Simulation summary

LaGdH2I4 in P-6m2 / r²SCAN+rVV10 shifted to the HSE06 gap / n_∞: 2.22 / high-frequency dielectric constant ε_∞: 4.91 / refractive index at a wavelength of 589 nm: 2.30 / birefringence Δn at long wavelengths: 0.015 / birefringence (λ = 589 nm): 0.021 / Abbe number: 20
trigonal AcInP2O8 in P-3 / r²SCAN shifted to the HSE06 gap / n_∞: 1.72 / high-frequency dielectric constant ε_∞: 2.94 / refractive index at a wavelength of 589 nm: 1.73 / birefringence Δn at long wavelengths: 0.033 / birefringence (λ = 589 nm): 0.035 / Abbe number: 68
cubic SrK10Si12 in I-43m / r²SCAN shifted to the HSE06 gap / n_∞: 2.98 / high-frequency dielectric constant ε_∞: 8.89 / refractive index at a wavelength of 589 nm: 4.00 / direct absorption edge (α = 1 μm⁻¹): 1.79 eV / calculated absorption onset relative to the band gap: 0.12 eV / direct absorption edge (α = 10 μm⁻¹): 1.97 eV
K4Fe3F12 in C2/m / r²SCAN+U shifted to the HSE06 gap / n_∞: 1.52 / high-frequency dielectric constant ε_∞: 2.32 / refractive index at a wavelength of 589 nm: 1.54 / birefringence Δn at long wavelengths: 0.016 / birefringence (λ = 589 nm): 0.018 / direct absorption edge (α = 1 μm⁻¹): 4.40 eV
rhombohedral Zn2Cd2NaP3 in R-3m / r²SCAN shifted to the HSE06 gap / n_∞: 3.15 / high-frequency dielectric constant ε_∞: 9.92 / refractive index at a wavelength of 589 nm: 3.68 / birefringence Δn at long wavelengths: 0.189 / birefringence (λ = 589 nm): 0.147 / direct absorption edge (α = 1 μm⁻¹): 1.14 eV
monoclinic K2Co3V2O10H2 in C2/m / r²SCAN+U shifted to the HSE06 gap / n_∞: 1.96 / high-frequency dielectric constant ε_∞: 3.84 / refractive index at a wavelength of 589 nm: 2.02 / birefringence Δn at long wavelengths: 0.021 / birefringence (λ = 589 nm): 0.026 / Abbe number: 20
triclinic N2O4IF5 in P-1 / r²SCAN+rVV10 shifted to the HSE06 gap / n_∞: 1.75 / high-frequency dielectric constant ε_∞: 3.07 / refractive index at a wavelength of 589 nm: 1.82 / birefringence Δn at long wavelengths: 0.266 / birefringence (λ = 589 nm): 0.311 / Abbe number: 12
monoclinic GdLa15O24 in C2 / r²SCAN shifted to the HSE06 gap / n_∞: 1.94 / high-frequency dielectric constant ε_∞: 3.78 / refractive index at a wavelength of 589 nm: 1.98 / birefringence Δn at long wavelengths: 0.002 / birefringence (λ = 589 nm): 0.002 / Abbe number: 37
tetragonal BeZnTe2 in P-4m2 / r²SCAN shifted to the HSE06 gap + spin-orbit coupling / n_∞: 2.68 / high-frequency dielectric constant ε_∞: 7.20 / refractive index at a wavelength of 589 nm: 2.89 / birefringence Δn at long wavelengths: 0.019 / birefringence (λ = 589 nm): 0.017 / direct absorption edge (α = 1 μm⁻¹): 2.88 eV
BaHg2O2Cl2 in P4/mbm / r²SCAN shifted to the HSE06 gap / n_∞: 2.01 / high-frequency dielectric constant ε_∞: 4.03 / refractive index at a wavelength of 589 nm: 2.07 / birefringence Δn at long wavelengths: 0.086 / birefringence (λ = 589 nm): 0.096 / Abbe number: 24
triclinic C10H20MoN2O2 in P-1 / r²SCAN+rVV10 shifted to the HSE06 gap / n_∞: 1.83 / high-frequency dielectric constant ε_∞: 3.35 / refractive index at a wavelength of 589 nm: 1.91 / birefringence Δn at long wavelengths: 0.288 / birefringence (λ = 589 nm): 0.347 / Abbe number: 11
monoclinic Fe2TiO5 (ferric titanate) in C2/c / r²SCAN+U shifted to the HSE06 gap / n_∞: 2.35 / high-frequency dielectric constant ε_∞: 5.53 / refractive index at a wavelength of 589 nm: 2.48 / birefringence Δn at long wavelengths: 0.108 / birefringence (λ = 589 nm): 0.113 / Abbe number: 13 [measured: Fe2TiO5 (pseudobrookite, Cmcm): refractive index = 2.39 (at 589 nm)]
tetragonal Y2Ba3O5Cl2 in I4/mmm / r²SCAN shifted to the HSE06 gap / n_∞: 1.87 / high-frequency dielectric constant ε_∞: 3.48 / refractive index at a wavelength of 589 nm: 1.90 / birefringence Δn at long wavelengths: 0.004 / birefringence (λ = 589 nm): 0.005 / Abbe number: 41
trigonal Nb2ZrBaO8 in P-3m1 / r²SCAN shifted to the HSE06 gap / n_∞: 1.85 / high-frequency dielectric constant ε_∞: 3.42 / refractive index at a wavelength of 589 nm: 1.88 / birefringence Δn at long wavelengths: 0.073 / birefringence (λ = 589 nm): 0.076 / Abbe number: 35
FeNb3(PO4)6 in R3 / r²SCAN+U shifted to the HSE06 gap / n_∞: 1.79 / high-frequency dielectric constant ε_∞: 3.21 / refractive index at a wavelength of 589 nm: 1.84 / birefringence Δn at long wavelengths: 0.015 / birefringence (λ = 589 nm): 0.017 / Abbe number: 23
tetragonal IrRb3O4 in I4/mmm / r²SCAN shifted to the HSE06 gap / n_∞: 1.98 / high-frequency dielectric constant ε_∞: 3.94 / refractive index at a wavelength of 589 nm: 2.10 / birefringence Δn at long wavelengths: 0.448 / birefringence (λ = 589 nm): 0.588 / direct absorption edge (α = 1 μm⁻¹): 1.94 eV
tetragonal NaKSeO4 in I-4 / r²SCAN shifted to the HSE06 gap / n_∞: 1.47 / high-frequency dielectric constant ε_∞: 2.16 / refractive index at a wavelength of 589 nm: 1.48 / birefringence Δn at long wavelengths: 0.010 / birefringence (λ = 589 nm): 0.010 / Abbe number: 54
monoclinic SnPb2F8 in C2/m / r²SCAN shifted to the HSE06 gap / n_∞: 1.64 / high-frequency dielectric constant ε_∞: 2.68 / refractive index at a wavelength of 589 nm: 1.66 / birefringence Δn at long wavelengths: 0.028 / birefringence (λ = 589 nm): 0.029 / Abbe number: 41
AlSiCN in P3m1 / r²SCAN shifted to the HSE06 gap / n_∞: 2.26 / high-frequency dielectric constant ε_∞: 5.11 / refractive index at a wavelength of 589 nm: 2.31 / birefringence Δn at long wavelengths: 0.006 / birefringence (λ = 589 nm): 0.007 / Abbe number: 34
orthorhombic Ta3N5 (tantalum(V) nitride) in Cmcm / r²SCAN shifted to the HSE06 gap / n_∞: 2.92 / high-frequency dielectric constant ε_∞: 8.53 / refractive index at a wavelength of 589 nm: 3.21 / birefringence Δn at long wavelengths: 0.079 / birefringence (λ = 589 nm): 0.174 / direct absorption edge (α = 1 μm⁻¹): 2.48 eV
monoclinic Ca4PCl5 in C2/m / r²SCAN+rVV10 shifted to the HSE06 gap / n_∞: 1.89 / high-frequency dielectric constant ε_∞: 3.59 / refractive index at a wavelength of 589 nm: 1.98 / birefringence Δn at long wavelengths: 0.045 / birefringence (λ = 589 nm): 0.082 / Abbe number: 12
trigonal VSnCdF6 in P-31c / r²SCAN+U shifted to the HSE06 gap / n_∞: 1.70 / high-frequency dielectric constant ε_∞: 2.88 / refractive index at a wavelength of 589 nm: 1.75 / birefringence Δn at long wavelengths: 0.018 / birefringence (λ = 589 nm): 0.027 / direct absorption edge (α = 1 μm⁻¹): 2.55 eV
orthorhombic Rb3IO5 in Cmcm / r²SCAN shifted to the HSE06 gap / n_∞: 1.68 / high-frequency dielectric constant ε_∞: 2.81 / refractive index at a wavelength of 589 nm: 1.70 / birefringence Δn at long wavelengths: 0.021 / birefringence (λ = 589 nm): 0.024 / Abbe number: 42
hexagonal W3Te4Se2 in P-6m2 / r²SCAN shifted to the HSE06 gap + spin-orbit coupling / n_∞: 3.68 / high-frequency dielectric constant ε_∞: 13.5 / refractive index at a wavelength of 589 nm: 4.12 / birefringence Δn at long wavelengths: 0.838 / birefringence (λ = 589 nm): 0.900 / direct absorption edge (α = 1 μm⁻¹): 1.22 eV
rhombohedral TcCsF6 in R-3m / r²SCAN shifted to the HSE06 gap / n_∞: 1.59 / high-frequency dielectric constant ε_∞: 2.53 / refractive index at a wavelength of 589 nm: 1.69 / birefringence Δn at long wavelengths: 0.012 / birefringence (λ = 589 nm): 0.113 / direct absorption edge (α = 1 μm⁻¹): 2.04 eV
orthorhombic KNiPO4 (potassium nickel phosphate) in Pna21 / r²SCAN+U shifted to the HSE06 gap / n_∞: 1.62 / high-frequency dielectric constant ε_∞: 2.61 / refractive index at a wavelength of 589 nm: 1.63 / birefringence Δn at long wavelengths: 0.031 / birefringence (λ = 589 nm): 0.035 / Abbe number: 52
NaAuO2 in Cmcm / r²SCAN shifted to the HSE06 gap / n_∞: 2.04 / high-frequency dielectric constant ε_∞: 4.15 / refractive index at a wavelength of 589 nm: 2.11 / birefringence Δn at long wavelengths: 0.521 / birefringence (λ = 589 nm): 0.581 / Abbe number: 21
tetragonal CdMgSe2 in I-42d / r²SCAN+rVV10 shifted to the HSE06 gap / n_∞: 2.26 / high-frequency dielectric constant ε_∞: 5.13 / refractive index at a wavelength of 589 nm: 2.41 / birefringence Δn at long wavelengths: 0.008 / birefringence (λ = 589 nm): 0.009 / direct absorption edge (α = 1 μm⁻¹): 2.60 eV
monoclinic PuInTl2Cl8 in P2/m / r²SCAN+rVV10 shifted to the HSE06 gap / n_∞: 1.79 / high-frequency dielectric constant ε_∞: 3.21 / refractive index at a wavelength of 589 nm: 1.82 / birefringence Δn at long wavelengths: 0.104 / birefringence (λ = 589 nm): 0.115 / Abbe number: 36
monoclinic HfTl2I4Br2 in C2/m / r²SCAN+rVV10 shifted to the HSE06 gap / n_∞: 2.29 / high-frequency dielectric constant ε_∞: 5.27 / refractive index at a wavelength of 589 nm: 2.45 / birefringence Δn at long wavelengths: 0.078 / birefringence (λ = 589 nm): 0.109 / Abbe number: 10
pyrochlore Ta2Sn2O7 / r²SCAN shifted to the HSE06 gap / n_∞: 2.55 / high-frequency dielectric constant ε_∞: 6.51 / refractive index at a wavelength of 589 nm: 2.89 / direct absorption edge (α = 1 μm⁻¹): 2.46 eV / calculated absorption onset relative to the band gap: 0.15 eV / direct absorption edge (α = 10 μm⁻¹): 2.49 eV
triclinic C12H14N4O4 in P-1 / r²SCAN+rVV10 shifted to the HSE06 gap / n_∞: 1.94 / high-frequency dielectric constant ε_∞: 3.75 / refractive index at a wavelength of 589 nm: 2.16 / birefringence Δn at long wavelengths: 0.731 / birefringence (λ = 589 nm): 1.086 / direct absorption edge (α = 1 μm⁻¹): 2.56 eV